DFT results

Within DFT (r2SCAN), CuV2O6 (space group P-1) (start: r²SCAN) is found to have a band gap of the r2SCAN run from which G0W0 starts of 1.36 eV. Within DFT (r2SCAN), NiMnF6 (space group R-3, rhombohedral) (start: r²SCAN) is found to have a band gap of the r2SCAN run from which G0W0 starts of 1.94 eV. CuFeO3 (space group R-3, rhombohedral) (start: r²SCAN) was studied in DFT (r2SCAN), where its band gap of the r2SCAN run from which G0W0 starts equals 0.43 eV.